First-principles data

Q: What does DFT (r2SCAN) give for a regular Si-O bond near the HfSiO4/Si(001) interface (0.1 Å into the Si from interface 1, the upper (001) face of Si against HfSiO4, total charge 0, reaction: among the atoms of Si-O + H2O, a step that breaks O-H and forms Si-O and O-H) (remark: one path at one site in one model; not checked against measurements)?
A: The relative energy of the initial state (zero: separated neutral site and H2O gas molecule) is -0.28 eV and the final-state energy relative to the isolated neutral site and gas-phase H2O is 0.94 eV.

Task: estimate the r2SCAN+rVV10 result for a regular Hf-O bond near the interface of amorphous-SiO2-supported orthorhombic HfO2(100) (0.6 Å into the orthorhombic HfO2 from interface 1, total charge 0, reaction: Hf-O + H2O → Hf-OH + H-O) (remark: one path at one site in one model; not checked against measurements).
Answer: relative energy of the initial state (zero: separated neutral site and H2O gas molecule) -1.03 eV and final-state energy relative to the isolated neutral site and gas-phase H2O -0.72 eV

Task: estimate the hybrid DFT (HSE06) result for an O vacancy near the nitrided SiO2/4H-SiC interface (polar faces) (0.6 Å into the amorphous SiO2 from interface 2, the C face, (000-1), of 4H-SiC against nitrided SiO2, total charge 0, reaction: Si-C + H2O → Si-OH + H-C) (remark: one path at one site in one model; an end point may not be fully relaxed; may include a change elsewhere in the stack; the path dips below its start; not checked against measurements).
Answer: relative energy of the initial state (zero: separated neutral site and H2O gas molecule) 0.70 eV

Task: estimate the hybrid DFT (HSE06) result for a regular Si-Si bond near the SiO2/Si0.75Ge0.25(001) interface with Si0.75Ge0.25 strained to Si (1.5 Å into the Si0.75Ge0.25 from interface 1, total charge 0, reaction: Si-Si + H2O → Si-OH + H-Si) (remark: one path at one site in one model; not checked against measurements).
Answer: relative energy of the initial state (zero: separated neutral site and H2O gas molecule) 0.02 eV and final-state energy relative to the isolated neutral site and gas-phase H2O 0.07 eV